First-principles data

P substituting for Te in Sc6IrTe2 [P31m] (1 in 12) was studied in DFT-LDA (remark: doubtful: it includes the strain energy of another functional's geometry), where its substitutional energy equals -0.35 eV.
Within r²SCAN, a titanium-for-hafnium substitution (Ti_{Hf}) (site 2 of 2) in Hf2Ta3VC6 [P3m1, #156] (1 of 8 replaced) is found to have a substitutional energy of 0.11 eV.
Within GGA-PBEsol, an antimony-for-copper substitution (Sb_{Cu}) in chalcopyrite CuGaTe2 (1 of 8 replaced) (remark: doubtful) is found to have a substitutional energy of 2.78 eV.
Within r²SCAN+SOC, a selenium-for-tellurium substitution (Se_{Te}) in ordered InTe0.25S0.75 [Pm, #6] (1 of 4 replaced) (remark: doubtful: it includes the strain energy of another functional's geometry) is found to have a substitutional energy of -0.66 eV.
Si substituting for B in YbBO3 [R-3c] (1 in 8) was studied in r²SCAN, where its substitutional energy equals 2.10 eV.
Within HSE, a lead-for-bismuth substitution (Pb_{Bi}) (9-fold site) in Ba10Bi4O3 [I4/mmm, #139] (1 of 8 replaced) is found to have a substitutional energy of 0.55 eV.
Within DFT-LDA, Se substituting for I in Mo3S3I [R-3] (1 in 4) (remark: doubtful: it includes the strain energy of another functional's geometry) is found to have a substitutional energy of 0.22 eV.
An aluminum-for-silicon substitution (Al_{Si}) (site 3 of 8) in Si8CGe7 [Pm, #6] (1 of 16 replaced) was studied in HSE, where its substitutional energy equals 0.91 eV.
An indium-for-lead substitution (In_{Pb}) (site 1 of 2) in NaIrPb2O6 [R3, #146] (1 of 6 replaced) was studied in GGA-PBEsol, where its substitutional energy equals -0.79 eV.
A titanium-for-zirconium substitution (Ti_{Zr}) in Tl2ZrS3 [P2_1/m, #11] (1 of 4 replaced) was studied in DFT-LDA (remark: doubtful: it includes the strain energy of another functional's geometry), where its substitutional energy equals 0.93 eV.
W substituting for Ni in V3Ni [Pm-3n] (1 in 8) was studied in GGA-PBEsol, where its substitutional energy equals 0.77 eV.
Within r²SCAN, a bismuth-for-platinum substitution (Bi_{Pt}) in orthorhombic PtSi (1 of 16 replaced) is found to have a substitutional energy of 5.39 eV.
A germanium-for-gallium substitution (Ge_{Ga}) (site 2 of 3) in InGa6P7 [P1, #1] (1 of 12 replaced) was studied in BLYP+D3(BJ) (remark: doubtful: it includes the strain energy of another functional's geometry), where its substitutional energy equals 1.73 eV.
A mercury-for-copper substitution (Hg_{Cu}) in Cu2MnGeS4 [I-42m, #121] (1 of 8 replaced) was studied in AM05 (remark: doubtful: it includes the strain energy of another functional's geometry), where its substitutional energy equals 0.60 eV.
Within GGA-PBEsol, Nb substituting for Rh in VRh [P4/mmm] (1 in 16) is found to have a substitutional energy of 1.19 eV.
Within PET-OMat-S (machine-learned potential), an antimony-for-selenium substitution (Sb_{Se}) (next to 1 Cu, 2 Mn and 1 Rh) in CuMnRhSe4 [Imma, #74] (1 of 16 replaced) (remark: not the ground state) is found to have a substitutional energy of 0.93 eV.
A phosphorus-for-sulfur substitution (P_{S}) in FeSeS [P2_1/c, #14] (1 of 8 replaced) was studied in r²SCAN, where its substitutional energy equals 0.42 eV.
Within rVV10, a chlorine-for-bromine substitution (Cl_{Br}) in TiOBr [Pmmn, #59] (1 of 8 replaced) is found to have a substitutional energy of -0.55 eV.
Within GGA-PBEsol, a silicon-for-germanium substitution (Si_{Ge}) (3-fold site) in La3Co2Ge4 [C2/m, #12] (1 of 12 replaced) is found to have a substitutional energy of -0.14 eV.
Within GGA-PBEsol, Pb substituting for In in ScZrIn [P63/mmc] (1 in 12) is found to have a substitutional energy of -0.09 eV.
A silicon-for-carbon substitution (Si_{C}) (next to 6 Nb) in Nb3WAl2C2 [P3m1, #156] (1 of 8 replaced) was studied in r²SCAN+SOC (remark: doubtful: it includes the strain energy of another functional's geometry), where its substitutional energy equals 3.68 eV.
Within HSE, a tellurium-for-arsenic substitution (Te_{As}) (site 1 of 4) in CdAl4As4Se [R3m, #160] (1 of 16 replaced) is found to have a substitutional energy of 1.22 eV.
A chlorine-for-sulfur substitution (Cl_{S}) (site 2 of 3) in Mg2Pb4S3Se3 [P1, #1] (1 of 6 replaced) was studied in r²SCAN, where its substitutional energy equals 0.08 eV.
Within r²SCAN+SOC, a platinum-for-silver substitution (Pt_{Ag}) in Y4AgIn [P4/mmm, #123] (1 of 4 replaced) is found to have a substitutional energy of -1.91 eV.